crystal, symmetry, theory, result
Co2ZrBSi, "I4mm, No. 107", DFT-PBEsol, "elastic constant C33 344.7 GPa; elastic constant C44 156.4 GPa; Drude plasma energy (mean over directions) 4.325 eV; Drude plasma energy (in the basal plane) 3.603 eV; Drude plasma energy (along c) 5.492 eV; resistivity times mean free path, ρλ (mean over directions) 12.03 10⁻¹⁶ Ω m²"
AgLiO2, "C2/c, No. 15", DFT-HSE06, calculated smallest direct gap 2.946 eV